DFT results

formula  case  theory  remark  result
an O vacancy near the interface of amorphous Al2O3 on amorphous InGaZnO4  6.4 Å into the amorphous InGaZnO4 from interface 1, at a site bonded to 2 In + 2 Zn  DFT-HSE06  one site in one model; one charge is only metastable; the glass itself may hold the carrier; the defect moves or rebonds away from this site; not converged with the cell's size; a lower structure may be missing; this method missed its lab check  (+2/+1) charge transition level above the a-InGaZnO₄ VBM 3.53 eV; thermodynamic transition level (+2/+1), energy below the conduction band minimum of amorphous InGaZnO₄ -0.91 eV; (+2/+1) charge transition level above the a-Al₂O₃ VBM 3.08 eV; thermodynamic transition level (+2/+1), energy below the conduction band minimum of amorphous Al₂O₃ 2.36 eV; (+2/0) charge transition level above the a-InGaZnO₄ VBM 2.97 eV; thermodynamic transition level (+2/0), energy below the conduction band minimum of amorphous InGaZnO₄ -0.35 eV
near-interface oxygen vacancy in a-SiO₂/a-InGaZnO₄  z = 6.3 Å into a-InGaZnO₄ (z = 0 at interface 2), bonding neighbors: 2 In, 2 Zn  HISS  one site in one model; one charge is only metastable; the glass itself may hold the carrier; not converged with the cell's size; an unsure charge correction; a lower structure may be missing; the same calculation in HSE06 missed its lab check  (+2/0) charge transition level above the a-InGaZnO₄ VBM 3.78 eV